Simulation summary

At the r2SCAN+rVV10 level, the reaction Zr-O + CH3OH → Zr-OCH3 + H-O of one molecule with one Zr-O bond in ZrO$_2$ with an amorphous structure (one representative bond of length 2.38 Å between the attacked Zr (bound to 6 O) and the departing O (bound to 4 Zr, at 86°, 92° and 92° to the bond)) (remark: this method missed its lab check on reaction energies; a learned potential made the glass; other bonds change too; the search is unsure in glasses with a metal; the molecule splits at another bond first) shows a free energy of reaction (each gas at 1 bar, 25 °C) of 2.92 eV, a free energy of reaction (each gas at 1 bar, 400 °C) of 3.70 eV and a free energy of reaction (each gas at 1 bar, 900 °C) of 4.70 eV.
According to transition-state theory on PBEsol with r2SCAN+rVV10's prefactor, a single Cu atom adsorbed at an A-type, square-microfaceted step of Os(0001) (remark: the same calculation in r2SCAN+rVV10 missed its lab check on barriers) has a rate per path of hopping along the step's foot (25 °C) of 20 s⁻¹, a rate per path of hopping along the step's foot (100 °C) of 4100 s⁻¹, a rate per path of hopping along the step's foot (250 °C) of 1.8e+06 s⁻¹ and a rate per path of hopping along the step's foot (400 °C) of 5.2e+07 s⁻¹.
According to HISS, O_i near the SiO2/4H-SiC(1-100) interface (d = 0.1 Å into a-SiO2 (interface 2), coordination 3 Si for charge +2 and 2 Si for charge -2, Fermi level at the 4H-SiC valence-band maximum, μ from O2 molecules) (remark: one site in one model; its rebonding leaves an atom further out short of a bond; not checked against measurements) has a formation energy (charge -1) of 2.18 eV.
At the r2SCAN+rVV10 level, one Se atom on free-standing graphene with a six-atom hole (one ring) whose 6 rim atoms each carry one H (where it lands) shows a harmonic wavenumber of the guest with the sheet held still (highest mode) of 225 cm-1 and a harmonic wavenumber of the guest with the sheet held still (2nd highest mode) of 110 cm-1.